DFT results

Crystal	Symmetry	Method	Remark	Result
RbSm3F10	Fm-3m	r²SCAN shifted to the HSE06 gap	4f levels left out	zero-frequency electronic refractive index 1.52; high-frequency dielectric constant 2.33; 589 nm refractive index 1.53; reciprocal dispersive power 99; optical absorption edge at 1 μm⁻¹ (direct transitions only) 9.26 eV; computed absorption edge offset above Eg 0.26 eV
HgYTlF₆	P312, #149	r²SCAN shifted to the HSE06 gap	-	zero-frequency electronic refractive index 1.60; high-frequency dielectric constant 2.55; 589 nm refractive index 1.62; long-wavelength Δn 0.028; Δn at 589 nm 0.028; reciprocal dispersive power 32
MoRb₂As₂O₉	P-1, #2	r²SCAN shifted to the HSE06 gap	-	zero-frequency electronic refractive index 1.76; high-frequency dielectric constant 3.09; 589 nm refractive index 1.79; long-wavelength Δn 0.111; Δn at 589 nm 0.122; reciprocal dispersive power 30
(NH₄)₂PO₃F·H₂O	P2₁/c, #14	r²SCAN+rVV10 shifted to the HSE06 gap	-	zero-frequency electronic refractive index 1.46; high-frequency dielectric constant 2.14; 589 nm refractive index 1.47; long-wavelength Δn 0.009; Δn at 589 nm 0.009; reciprocal dispersive power 84
CuTl₂I₂F₂	P-1, #2	r²SCAN+rVV10 shifted to the HSE06 gap	-	zero-frequency electronic refractive index 2.38; high-frequency dielectric constant 5.65; 589 nm refractive index 2.95; long-wavelength Δn 0.503; Δn at 589 nm 1.443; optical absorption edge at 1 μm⁻¹ (direct transitions only) 1.83 eV
CoMn2SiO4	Cm	r²SCAN+U shifted to the HSE06 gap	-	zero-frequency electronic refractive index 2.26; high-frequency dielectric constant 5.09; 589 nm refractive index 2.47; long-wavelength Δn 0.170; Δn at 589 nm 0.871; optical absorption edge at 1 μm⁻¹ (direct transitions only) 1.69 eV
HgAtF	P-1, #2	r²SCAN shifted to the HSE06 gap+SOC	-	zero-frequency electronic refractive index 2.56; high-frequency dielectric constant 6.57; 589 nm refractive index 2.59; long-wavelength Δn 0.941; Δn at 589 nm 1.141; optical absorption edge at 1 μm⁻¹ (direct transitions only) 0.88 eV
SnCd₆O₈	Fm-3m, #225	r²SCAN shifted to the HSE06 gap	-	zero-frequency electronic refractive index 2.11; high-frequency dielectric constant 4.46; 589 nm refractive index 2.22; optical absorption edge at 1 μm⁻¹ (direct transitions only) 2.88 eV; computed absorption edge offset above Eg 1.44 eV; optical absorption edge at 10 μm⁻¹ (direct transitions only) 3.34 eV
LaO2	P-1	r²SCAN shifted to the HSE06 gap	-	zero-frequency electronic refractive index 1.95; high-frequency dielectric constant 3.80; 589 nm refractive index 2.04; long-wavelength Δn 0.097; Δn at 589 nm 0.116; optical absorption edge at 1 μm⁻¹ (direct transitions only) 2.49 eV
TmGdRb₂S₄	P-3m1, #164	r²SCAN+rVV10 shifted to the HSE06 gap	-	zero-frequency electronic refractive index 2.16; high-frequency dielectric constant 4.68; 589 nm refractive index 2.26; long-wavelength Δn 0.085; Δn at 589 nm 0.108; reciprocal dispersive power 15
AgKS	Pnma, #62	r²SCAN+rVV10 shifted to the HSE06 gap	-	zero-frequency electronic refractive index 1.99; high-frequency dielectric constant 3.96; 589 nm refractive index 2.10; long-wavelength Δn 0.237; Δn at 589 nm 0.315; reciprocal dispersive power 12
Ba2(OH)2IBr	P3m1	r²SCAN shifted to the HSE06 gap	-	zero-frequency electronic refractive index 1.76; high-frequency dielectric constant 3.11; 589 nm refractive index 1.80; long-wavelength Δn 0.031; Δn at 589 nm 0.032; reciprocal dispersive power 33
Cr₂LiRb₃O₈	P-3m1, #164	r²SCAN shifted to the HSE06 gap	-	zero-frequency electronic refractive index 1.87; high-frequency dielectric constant 3.51; 589 nm refractive index 1.93; long-wavelength Δn 0.026; Δn at 589 nm 0.028; reciprocal dispersive power 20
barium zirconium trisulfide	Cc, #9	r²SCAN+rVV10 shifted to the HSE06 gap	-	zero-frequency electronic refractive index 2.77; high-frequency dielectric constant 7.66; 589 nm refractive index 2.67; long-wavelength Δn 0.308; Δn at 589 nm 0.332; optical absorption edge at 1 μm⁻¹ (direct transitions only) 1.02 eV
VNpRbCl₆	P-31c, #163	r²SCAN+U+rVV10 shifted to the HSE06 gap	-	zero-frequency electronic refractive index 1.66; high-frequency dielectric constant 2.76; 589 nm refractive index 1.68; long-wavelength Δn 0.047; Δn at 589 nm 0.055; reciprocal dispersive power 40
UCs₂F₆	Immm, #71	r²SCAN+U shifted to the HSE06 gap	-	zero-frequency electronic refractive index 1.52; high-frequency dielectric constant 2.31; 589 nm refractive index 1.53; long-wavelength Δn 0.014; Δn at 589 nm 0.014; reciprocal dispersive power 74
Nb₂Na₅F₁₃	C2/m, #12	r²SCAN shifted to the HSE06 gap	-	zero-frequency electronic refractive index 1.48; high-frequency dielectric constant 2.18; 589 nm refractive index 1.51; long-wavelength Δn 0.009; Δn at 589 nm 0.029; optical absorption edge at 1 μm⁻¹ (direct transitions only) 2.21 eV
C₁₀H₈AuCl₂N₃O₃	C2/c, #15	r²SCAN+rVV10 shifted to the HSE06 gap	-	zero-frequency electronic refractive index 1.91; high-frequency dielectric constant 3.65; 589 nm refractive index 1.98; long-wavelength Δn 0.553; Δn at 589 nm 0.628; optical absorption edge at 1 μm⁻¹ (direct transitions only) 2.70 eV
LiCrF4	I41md	r²SCAN+U shifted to the HSE06 gap	-	zero-frequency electronic refractive index 1.54; high-frequency dielectric constant 2.37; 589 nm refractive index 1.55; long-wavelength Δn 0.029; Δn at 589 nm 0.029; reciprocal dispersive power 60
SrTb2Fe2O7	P42/mnm	r²SCAN+U shifted to the HSE06 gap	-	zero-frequency electronic refractive index 2.10; high-frequency dielectric constant 4.41; 589 nm refractive index 2.17; long-wavelength Δn 0.001; Δn at 589 nm 0.006; reciprocal dispersive power 22
TiNa₃P₃O₉N	P1, #1	r²SCAN+U shifted to the HSE06 gap	-	zero-frequency electronic refractive index 1.62; high-frequency dielectric constant 2.62; 589 nm refractive index 1.64; long-wavelength Δn 0.007; Δn at 589 nm 0.007; reciprocal dispersive power 50
OsGdSr₂O₆	C2/m, #12	r²SCAN shifted to the HSE06 gap	-	zero-frequency electronic refractive index 2.16; high-frequency dielectric constant 4.66; 589 nm refractive index 2.28; long-wavelength Δn 0.035; Δn at 589 nm 0.079; optical absorption edge at 1 μm⁻¹ (direct transitions only) 2.87 eV
kieserite-type MnSeO₄·H₂O	-	r²SCAN+U shifted to the HSE06 gap	-	zero-frequency electronic refractive index 1.70; high-frequency dielectric constant 2.90; 589 nm refractive index 1.73; long-wavelength Δn 0.088; Δn at 589 nm 0.095; reciprocal dispersive power 41
Pd₃NiTl₂Se₆	P-3m1, #164	r²SCAN shifted to the HSE06 gap+SOC	-	zero-frequency electronic refractive index 4.94; high-frequency dielectric constant 24.4; 589 nm refractive index 3.95; long-wavelength Δn 0.195; Δn at 589 nm 0.245; optical absorption edge at 1 μm⁻¹ (direct transitions only) 0.50 eV
LiZnRhF6	P42nm	r²SCAN shifted to the HSE06 gap	-	zero-frequency electronic refractive index 1.62; high-frequency dielectric constant 2.64; 589 nm refractive index 1.64; long-wavelength Δn 0.050; Δn at 589 nm 0.053; reciprocal dispersive power 46
NaNiIrF6	P-31c	r²SCAN+U shifted to the HSE06 gap	-	zero-frequency electronic refractive index 1.56; high-frequency dielectric constant 2.44; 589 nm refractive index 1.58; long-wavelength Δn 0.051; Δn at 589 nm 0.055; reciprocal dispersive power 61
GaCs₃S₃	C2/m, #12	r²SCAN+rVV10 shifted to the HSE06 gap	-	zero-frequency electronic refractive index 1.96; high-frequency dielectric constant 3.82; 589 nm refractive index 2.02; long-wavelength Δn 0.074; Δn at 589 nm 0.088; reciprocal dispersive power 20
KS₂AtO₈	C2/m, #12	r²SCAN shifted to the HSE06 gap	-	zero-frequency electronic refractive index 1.74; high-frequency dielectric constant 3.02; 589 nm refractive index 1.78; long-wavelength Δn 0.293; Δn at 589 nm 0.332; reciprocal dispersive power 25
Ta₃PrO₉	P2₁/m, #11	r²SCAN shifted to the HSE06 gap	-	zero-frequency electronic refractive index 2.12; high-frequency dielectric constant 4.49; 589 nm refractive index 2.17; long-wavelength Δn 0.103; Δn at 589 nm 0.118; reciprocal dispersive power 30
PuLiCsCl₆	P-31c, #163	r²SCAN+rVV10 shifted to the HSE06 gap	-	zero-frequency electronic refractive index 1.66; high-frequency dielectric constant 2.77; 589 nm refractive index 1.70; long-wavelength Δn 0.037; Δn at 589 nm 0.048; reciprocal dispersive power 24
Cr₄MnMgSe₈	F-43m, #216	r²SCAN shifted to the HSE06 gap	-	zero-frequency electronic refractive index 2.89; high-frequency dielectric constant 8.37; 589 nm refractive index 3.62; optical absorption edge at 1 μm⁻¹ (direct transitions only) 1.93 eV; computed absorption edge offset above Eg 0.66 eV; optical absorption edge at 10 μm⁻¹ (direct transitions only) 2.29 eV
BiNaCs₂Br₆	P2₁/c, #14	r²SCAN+rVV10 shifted to the HSE06 gap	-	zero-frequency electronic refractive index 1.92; high-frequency dielectric constant 3.70; 589 nm refractive index 2.00; long-wavelength Δn 0.005; Δn at 589 nm 0.006; reciprocal dispersive power 17